Formula  System  Theory  Remark  Result
4H-SiC(0001), with one H on each top Si atom, after adsorbing 6.1 HF per nm²  cell area 0.98 nm²  r²SCAN+rVV10  a rebuilt layer, which a real surface needn't reach; from a provisional projection; on the hexagonally stacked one of this polytype's two terraces  mean ICOHP of the intact back bonds to C before the modification (surface Si bonded to 1 H of the added atoms) -7.13 eV; mean ICOHP of the intact back bonds to C after the modification (surface Si bonded to 1 H of the added atoms) -7.22 eV
initially bare diamond(100), with symmetric dimers (2×1), after adsorbing 15.8 H per nm²  1.01 nm² cell  r²SCAN+rVV10  from a provisional projection; r2SCAN+rVV10's magnetism here may be an artefact  mean ICOHP of the intact back bonds to C before the modification (surface C bonded to 1 H of the added atoms) -12.84 eV; mean ICOHP of the intact back bonds to C after the modification (surface C bonded to 1 H of the added atoms) -10.08 eV